First-principles data

Task: estimate the DFT (r2SCAN) result for Pb at the Σ9 (114)[1-10] symmetric tilt grain boundary in bcc Mo (most stable site, one solute atom per 0.84 nm²).
Answer: r_min(Pb–Mo) measured from the solute 2.83 Å, Bader charge of solute Pb -0.14 e and Voronoi cell volume of the Pb solute 20.6 Å^3